First-principles data

Formula & Space group & Case & Theory & Remark & Result \\
\hline
bare β-Ga2O3(010) & - & ligand transfer O* + BF3 → O-BF2* + F*, which hands F to a top Ga atom (originally bonded to 3 O), 1.37 nm² cell & r2SCAN+rVV10 & the surface is metastable, as it has a lower form & ΔE$_{ZPE}$ for the barrier measured from the adsorbed state -0.02 eV; ΔZPE‡ (separated reactants → TS) 0.02 eV; zero-point correction to the adsorption energy before reaction 0.05 eV; change in zero-point energy from the separated reactants to the product 0.03 eV \\
ZrSiO4 & I41/amd & vacancy of Zr, net spin 1 μB at charge -3 and 0 μB at charge -4 & DD-r2SCAN & one charge is never the lowest (negative U); such values missed their lab check & vertical PL energy, conduction band electron captured by the defect at q = -3 3.44 eV; vertical optical transition energy for electron ionization at q = -4 6.41 eV; vertical emission energy for radiative capture of a hole by the defect in charge state -4 1.27 eV; vertical optical transition energy for hole ionization at q = -3 4.24 eV \\
amorphous mixed oxide of indium, gallium and zinc in the atomic proportions 3:1:1 & - & Zn atom (bonded to 4 O; 2.35 Å from the defect) at an O vacancy (charge 0; the missing O was bonded to 2 In and 2 Zn; nearest metals In at 1.6 Å, In at 1.8 Å, Zn at 2.3 Å, Zn at 2.5 Å and Zn at 3.2 Å) & r2SCAN & such values missed their lab check; a learned potential made the glass; includes a lasting rearrangement of the glass; the sign means little, as η is near 1 & ⁶⁷Zn NMR quadrupolar coupling parameter C_Q 23.5 MHz; η$_Q$ 0.95 \\
H-terminated Si(100)-(2×1) with one H per dimer atom & - & reaction Si-H* + InMe2(dmp) → Si-InMe(dmp)* + CH4 (ligand exchange on a hydrogen-ended surface; dmp = 3-dimethylaminopropyl), simulation cell of area 1.18 nm² & transition-state theory on HSE06-D3(BJ)//r2SCAN+rVV10 & not checked against measurements & log10 of the first-order rate constant in s⁻¹ for barrier crossing from the adsorbed state at 100 °C -4.1; log10 of the first-order rate constant in s⁻¹ for barrier crossing from the adsorbed state at 200 °C -0.5; log10 of the first-order rate constant in s⁻¹ for barrier crossing from the adsorbed state at 300 °C 1.8; log10 of the first-order rate constant in s⁻¹ for barrier crossing from the adsorbed state at 400 °C 3.4 \\
Co occupying Ti sites at the (101) twin plane in C54 TiSi$_2$ & - & areal solute density 1.24 atoms/nm², lattice parameters ordered a < b < c & r2SCAN & not checked against measurements & minimum E$_{seg}$ with respect to an equivalent bulk TiSi$_2$ site (negative if bound) -0.14 eV \\
slab of hexagonal wurtzite AlN(0001) in contact on both sides with the (0001) surface of short-circuited ruthenium electrodes & - & 8 cation planes thick, hcp Ru strained to fit the film, abrupt single-domain model, with 1 N added for each outermost cation at its top interface, polarized away from the top interface, at the interface that the polarization points away from & r2SCAN+rVV10 & not checked against measurements & areal density of contacts between nitrogen in the film and ruthenium in the electrode 36.0 per nm²; smallest interatomic separation between film-side N and electrode-side Ru 1.93 Å; average N(film)–Ru(electrode) contact distance 2.00 Å \\
cubic diamond (C) & - & Mg at a substitutional site paired with the H interstitial, charge 0, spin 1/2, about Cs symmetry, nucleus: Mg with 1 H at 1.56 Å and 10 C at 1.80 to 2.49 Å, part of the defect, 1.8 Å from the atom with the most spin & PBEsol on HSE06 geometries & the isotropic part lacks core polarization & isotropic HFCC of magnesium-25 6.11 MHz; ²⁵Mg axial hyperfine parameter b (A∥ = a + 2b) -6.74 MHz \\
borosilicate glass with an atomic ratio B:Si = 4:15 (modeled as Si$_{30}$B$_8$O$_{72}$) & - & reaction B-O + HCl → B-Cl + H-O of one molecule with one B-O bond, one typical scissile bond of 1.36 Å, first coordination shell of the attacked B: 3 O, of the leaving O: 1 B and 1 Si subtending 149° & r2SCAN on r2SCAN+rVV10 geometries & the same calculation in r2SCAN+rVV10 missed its lab check on reaction energies; the glass is a bond-switching model; the attacked bond doesn't fully break & net reaction energy E$_{rxn}$ (reference: molecule in vacuum and empty glass matrix, negative values favorable) 0.72 eV \\
Sn segregated to the (21$\bar{3}$1) twin boundary in hexagonal close-packed Ru & - & sitting substitutionally on Ru positions, solute excess counted as 3.21 solute atoms per nm² & r2SCAN + Landauer transport & this method missed its lab check on pure metals' clean boundaries; may not be converged & solute-induced increase in specific grain boundary resistance 0.131 fΩ m²; specific resistance 0.898 fΩ m²; mean electron reflection probability 57.6 %; G/A (Landauer) 0.6416 ×10¹⁵ S/m² \\
Si$_{0.5}$Ge$_{0.5}$(100)-2×1:H (one per dimer atom) + O (6.5 per nm²) & - & recoil ejection of SiHO2 from the surface, kick along the outward normal to the group SiHO2 as a whole with ligands that it shared with its neighbours, which has 1 Si-O, 1 O-Ge and 1 O-Si bonds to the surface and whose Si lies 1.21 Å below the highest atom, 1.22 nm² cell at 0 K & r2SCAN & not checked against measurements & frozen-geometry removal energy E$_{rem}$ of neutral SiHO$_2$ 12.19 eV \\
reaction Si2H6* → SiH3SiH2* + H* on Si-terminated PtSi(011) (axes b < a < c) precovered with 3.8 CH3 per nm² & - & A = 1.58 nm² & harmonic transition-state theory on RPBE//rev-vdW-DF2 & - & lg(k$_{rev}$/s⁻¹) at 300 °C, site-normalised, unit coverages -0.1 \\
α-quartz SiO2(10-10) with 7.6 vicinal silanols per nm², after adsorbing 6.1 HCl per nm² & - & reaction HCl(g) → HCl(surface, split or whole), cell area 1.31 nm² & (RPA+rSE)@PBEsol//r2SCAN+rVV10 & not checked against measurements & integral reaction energy at this coverage, averaged from zero coverage -0.31 eV \\
GaAlSb$_2$ & P$\bar{4}$m2 & Al-site Be, chemically ordered alloy & HSE06 & not checked against measurements & most positive stable charge state 0.00 e; lowest stable defect charge state -1 e \\
magnesium at the coherent interface between Rh(111) and Ru(0001) & - & A = 0.75 nm² per solute, coincidence lattice of 1:1 surface meshes, azimuthal rotation 0°, Ru strained by -0.6% and -0.6% & r2SCAN & not checked against measurements; an idealized interface, with no sites tried inside the Ru; the host has moments that may be an artifact; the conductor would break within itself first & free-surface segregation energy E$_{seg}$ (substitutional site in bulk Rh → Ru fracture surface, negative if bound) 0.11 eV \\
amorphous In-Ga-Zn oxide (In:Ga:Zn = 1:3:6) & - & O atom (bonded to 4 Zn; to 3 Zn without the defect; 2.78 Å from the defect) at an O vacancy holding one H (charge -1; as H on metal; the missing O was bonded to 1 Ga and 3 Zn; nearest metals Zn at 1.7 Å, Ga at 1.8 Å, Zn at 2.1 Å, Zn at 2.1 Å and Ga at 3.4 Å) & HSE06 on r2SCAN geometries & such values missed their lab check; a learned potential made the glass; it may ionize in a larger cell; metals trap two of the electrons, and in HSE06 such forms are almost never as stable as charge +1 & ¹⁷O quadrupolar coupling constant C_Q 2.13 MHz \\
heavily C-doped AlN (P6₃mc) at a doping level of 6.7×10²⁰ cm⁻³ (1.39% of Al replaced) & - & periodic charge-neutral dopants, lattice of the undoped crystal from r2SCAN, site point group m, no spin-orbit coupling & TASK on r2SCAN geometries & not checked against measurements; another form is close in energy, and other methods may prefer it & doping-induced shift of the lowest sublevel of the split conduction band edge (majority spin) -0.231 eV; spectral weight of the lowest sublevel of the split conduction band edge (majority spin) 66 %; shift ΔE of the second-lowest CBM-derived majority-spin level upon doping 0.337 eV; spectral weight of the second-lowest level into which the conduction band edge splits, majority spin 30 % \\
bare InP(110) & - & band of the antisymmetric C-H stretch of CH3 bonded to N (the higher in wavenumber of 2 such; 2 modes per cell) at the reacting site after the step SiMe3(NMe2) → SiMe3* + NMe2*, 1.5 nm² cell & r2SCAN+rVV10 & the product may have lower forms & intensity-weighted average harmonic wavenumber 3041 cm-1; anharmonicity-corrected wavenumber (Morse model) 2909 cm-1; ν̃_harm with H replaced by ²H 2249 cm-1 \\
gaseous Cu(nacnac)(OH2) & - & name: aqua(N,N'-dimethyl-2,4-pentanediiminato)copper & binary-encounter-Bethe (BEB) theory on Hartree-Fock orbitals with an ωB97M-V threshold & not checked against measurements & total electron-impact ionization cross section at 50 eV 24.2 Å²; total electron-impact ionization cross section at 70 eV 26.3 Å²; total electron-impact ionization cross section at 100 eV 26.4 Å²; total electron-impact ionization cross section at 200 eV 22.2 Å²; total electron-impact ionization cross section at 500 eV 13.9 Å²; total electron-impact ionization cross section at 1000 eV 8.65 Å² \\
Si2Cl6 adsorbed on Ni-terminated δ-Ni2Si(100) (axes b < a < c) precovered with 22.9 Ni per nm² & - & A = 1.05 nm² & RPBE//rev-vdW-DF2 & the same calculation in rev-vdW-DF2 missed its lab check on clean surfaces & ΔE$_{ads}$ (negative for stable adsorption) 0.53 eV; ΔE$_{ads}$ relative to the clean surface (positive = weaker adsorption) 0.26 eV \\
amorphous In-Ga-Zn oxide (In:Ga:Zn = 2:1:3) & - & O atom (bonded to 1 In, 1 Ga and 1 Zn; 3.34 Å from the defect) at an O vacancy (charge 0; the missing O was bonded to 2 In and 2 Zn; nearest metals In at 1.6 Å, Zn at 1.8 Å, In at 2.3 Å, Zn at 2.5 Å and Zn at 3.4 Å) & LAK on r2SCAN geometries & such values missed their lab check; a learned potential made the glass & ¹⁷O quadrupolar coupling constant C_Q 2.85 MHz \\
phosphosilicate glass (PSG) with P:Si = 1:8 (Si$_{32}$P$_4$O$_{74}$ model) & - & reaction Si-O + H2S → Si-SH + H-O of one molecule with one Si-O bond, one representative site, d(Si–O) = 1.62 Å, ∠Si–O–Si = 141°, attacked Si bound to 4 O, leaving O to 2 Si & PBE0-D3(BJ) on r2SCAN+rVV10 geometries & the glass is a bond-switching model & theoretical supercell bandgap at the Γ point prior to insertion of the molecule 7.85 eV; theoretical Γ-point electronic gap of the cell in the initial state (molecule in place, not yet reacted) 6.18 eV; theoretical HOMO–LUMO gap of the transition-state cell at Γ 6.34 eV; theoretical zone-centre energy gap of the cell at the product geometry 5.86 eV \\
Mg diffusion along the coincidence interface of Cu(111) with O-terminated α-quartz SiO2(0001) & - & matched at 4:1 surface cells, rotated by 0°, SiO2 strained by 2.8% and 2.8% & PBEsol & the same calculation in r2SCAN missed its lab check; an idealized interface; the defect probably lies lower away from the interface & relative stability of substitutional Mg (energy above the lowest-energy Mg state there) 1.28 eV \\
WSi$_2$ & I4/mmm & Nb interstitial & optB86b-vdW on r2SCAN geometries & not checked against measurements; may not be converged with the cell's size; it pushes an atom of W off its site & Nb defect formation energy (reference: elemental bulk Nb) 7.27 eV \\
amorphous GaZnO_x (Ga/Zn = 1/5) & - & Ga atom (bonded to 4 O; 2.75 Å from the defect) at an O vacancy holding two H (charge +2; as one H on metal and a hydroxyl; the missing O was bonded to 2 Ga and 1 Zn; nearest metals Ga at 1.7 Å, Zn at 2.0 Å, Ga at 2.9 Å, Zn at 3.0 Å and Ga at 3.3 Å) & LAK on r2SCAN geometries & such values missed their lab check; a learned potential made the glass & ⁷¹Ga quadrupole coupling constant (C_Q) 24.4 MHz \\
the gas-phase dissociative ionization e⁻ + Fe(C2Me2)(CO)4 → Fe(C2Me2)(CO)3⁺ + CO + 2 e⁻ & - & C2Me2: 2-butyne & B2GP-PLYP-D3(BJ)//ωB97X-D3(BJ) & not checked against measurements; the double hybrid and the other functionals disagree; a ground state's spin is unsure & thermodynamic threshold energy at 0 K 9.71 eV \\
free-standing Hf$_{0.5}$Zr$_{0.5}$O$_2$ slab (parent phase: tetragonal P42/nmc, orientation: (101), cation layers: 6) & - & indexed on a 3.6 × 3.6 × 5.2 Å cell, Hf and Zr in alternate planes, with 2 H2O taken up on each face, doped with 2 N for O and 1 O vacancy per 45 Å² cell, dopants in the second cation layer at the face with the higher vacuum level before doping & r2SCAN on r2SCAN+rVV10 geometries & the same calculation in r2SCAN+rVV10 missed its lab check; includes a lasting rearrangement of the host & dopant segregation energy ΔE$_{seg}$ from the middle of the film (negative when favoured) -0.098 eV per N \\
solution-phase (water) oxidation of the Si-C bond of Si(OSiH$_3$)(OH)$_2$-CH$_3$, a low-k organosilicate cluster model, by ethaneperoxoic acid & - & stepwise oxidation mechanism, 3 additional explicit waters, etchant concentration 1 mol/L & r2SCAN-D4/SMD//B3LYP-D4 & this method missed its lab check; B3LYP-D4 and ωB97M-V disagree, so the saddle may be misplaced & maximum Gibbs energy rise from the reactants or any minimum to a later transition state at 25 °C 95.7 kJ/mol; common logarithm of the transition-state theory (TST) rate per bond per second in 1 molar etchant at 25 °C -4.0 \\
single W atom adsorbed on Os(0001) & - & - & PBEsol & the same calculation in r2SCAN+rVV10 missed its lab check on metal adatoms & ΔE$_{ads}$ from the free atom (negative = exothermic) -7.780 eV \\
hydroxyl-covered monoclinic HfO$_2$(001) with a bridging OH density of 7.6 × 10¹⁴ cm⁻² & - & F atom (bonded to C, and to Hf of the surface) of intact adsorbed hexafluoroacetylacetone (enol), surface coverage 0.95 nm⁻² & r2SCAN ΔSCF on r2SCAN+rVV10 geometries & its lab check passed, but had no case like this; at best metastable, as a reacted form is lower & E$_B$(F 1s) (adsorbate-free surface E$_{vac}$ = 0, calibrated to one experimental line) 693.58 eV \\
AlP (F-43m) with S on 3.12% of the P sites (7.6×10²⁰ cm⁻³) & - & periodic array of neutral dopants, at the undoped r2SCAN lattice, no spin-orbit coupling & TASK on r2SCAN geometries & not checked against measurements & change in energy on doping of the lowest level arising from the conduction band edge splitting -0.157 eV; spectral weight of the lowest CBM-derived level 33 %; energy shift on doping of the second-lowest component of the split conduction band minimum -0.034 eV; CB-edge spectral weight in the 2nd-lowest split level 67 % \\
aqueous Si-O scission with H$_3$PO$_4$ as the etching species (Si(OSiH$_3$)F$_2$-OSiH$_3$ cluster for SiO$_2$) & - & explicit solvation by 6 further H2O, 1 mol dm⁻³ etchant, associative mechanism as an alternative to the lowest route found & LC-ωPBE-D3(BJ)/SMD//B3LYP-D4 & this method missed its lab check & maximum Gibbs energy rise from the reactants or any minimum to a later transition state at 25 °C 67.3 kJ/mol \\
amorphous TiB$_2$ with one Ti atom replaced by Ge & - & averaged over the different sites & PBEsol on r2SCAN geometries & not checked against measurements; a learned potential made the glass; some hops differ from the host atom's; sites were chosen for an easy hop of the host's atom & binding energy to a neighboring Ti vacancy (positive = attractive) 0.18 eV \\